Calculated properties

compound; symmetry; method; remark; formation energy [eV per atom]
BaPtGa3; I4mm; DFT (LDA); -; -0.7
SrRu2As2; I4/mmm; DFT-HSE06; -; -0.8
Ga2AlSbTe3; Cm; SG4; -; -0.2
CdHg3Zn2Se6; P3m1; PBEsol+D3(BJ); doubtful: it includes the strain energy of another functional's geometry; -0.3